Calculated properties

At the r²SCAN+rVV10 level, 2L-SnSe shows a work of separation of 0.501 J/m2, an interlayer shear stiffness of 36.8 GPa/nm and an interlayer distance between facing atomic planes of 2.771 Å.
At the r²SCAN+rVV10 level, I-42d CuAlS2(101) on Ia-3 La2O3(110) shows a work of separation of 1.49 J/m2, a minimum atom–atom distance between film and substrate of 1.72 Å and an interface dipole of 2.93 eV.
According to r²SCAN+rVV10, the ZnSb (100)/Sb$_{2}$S$_{3}$ (101) interface has a work of separation of 0.22 J/m2, a minimum atom–atom distance between film and substrate of 2.40 Å and an interface dipole of 0.18 eV.
According to r²SCAN+rVV10, the hexagonal NbN (10$\bar{1}$0)/GaP (110) interface (remark: this method failed a lab check: work of separation) has a work of separation of 0.76 J/m2.
At the r²SCAN+rVV10 level, the WP$_{2}$ (021)/ZrGe$_{2}$ (001) interface shows a work of separation of 1.61 J/m2, a minimum atom–atom distance between film and substrate of 2.28 Å and a work function of WP$_{2}$ minus that of ZrGe$_{2}$ of 0.89 eV.
At the r²SCAN+rVV10 level, I-42d ZnSnAs2(101) on P63/m Si3N4(11-20) shows a work of separation of 1.48 J/m2, a minimum atom–atom distance between film and substrate of 1.95 Å and an interface dipole of -2.28 eV.
According to r²SCAN+rVV10, Ni(001) on KBr(001) (rock salt structure) (remark: this method failed a lab check: a work of adhesion's change between two substrates) has a work of separation of 0.56 J/m2, a work of adhesion (limited to the metal's work of cohesion) of 0.56 J/m2 and a wetting angle θ of 144 degrees.
At the r²SCAN+rVV10 level, the LaGa$_{2}$ (0001)/YScO$_{3}$ (110) interface (remark: this method failed a lab check: work of separation) shows a work of separation of 1.37 J/m2.